Calculations on the ligand transfer F* + SiI4 → I* + SiFI3, which hands I to a top Hf atom (originally bonded to 6 F) on HfF4 (100) (1.52 nm² supercell) with r2SCAN+rVV10 (remark: the product has a lower form) yield a length of the new I-Hf bond in the product of 2.71 Å.